When YSc2In2N5 (I4/mmm) is calculated with PBE (remark: doubtful: it includes the strain energy of another functional's geometry), the ΔE vs. I4mm order is -11.74 meV/atom. When SrYCoO4 (Cmmm) (Amm2 order with 67% unlike pairs) is calculated with r2SCAN (remark: doubtful: it includes the strain energy of another functional's geometry), the ΔE vs. I4mm order is 48.25 meV/atom.